According to RPBE, the (101) surface of Yb3MnCo4Ni in Imma has an Ead of N using RPBE of -1.20 eV. According to RPBE, a (001)-oriented Mo5Os4Ir15 surface in C2/m has an Ead of N using RPBE of -0.22 eV, an Ead of O using RPBE of 0.50 eV and a RPBE adsorption energy of N relative to that of O of -0.73 eV. At the RPBE level, a (210)-oriented Sc2SnO surface in Pnma shows an Ead of N using RPBE of -1.20 eV. At the RPBE level, A15 Mo3Pt in Pm-3n (slab: large) (remark: −1.85 eV and −2.03 eV on other faces) shows an Ead of N using RPBE of -1.62 eV.